## Mo4S5Se3 [Pm], Pm order with 25% unlike pairs
GFN1-xTB (tight binding) results
remark: doubtful: it relaxed to a cell whose proportions differ from the given one's by over 8%
energy relative to the Pm order with 50% unlike pairs: 17.43 meV/atom

## Sn4S5Se3 [Pm, #6], Pm ordered phase, 54% dissimilar pairs
HSEsol results
remark: doubtful: it includes the strain energy of another functional's geometry
energy relative to the Pm order with 50% unlike pairs: 1.148 meV/atom

## HfTaN [Pmn21, #31], Pmn21 ordered phase, 50% dissimilar pairs
optB88-vdW results
remark: doubtful: it includes the strain energy of another functional's geometry
energy relative to the Pm order with 50% unlike pairs: -17.20 meV/atom